Simulation summary

Crystal; System; Method; Length of the new In-N bond in the product [Å]
β-Si3N4(0001) terminated with 6.0 NH2 and 6.0 NH groups per nm²; reaction N-H* + InCl3 → N-InCl2* + HCl (first ligand exchange), slab area 1.50 nm² per cell; r2SCAN+rVV10; 2.09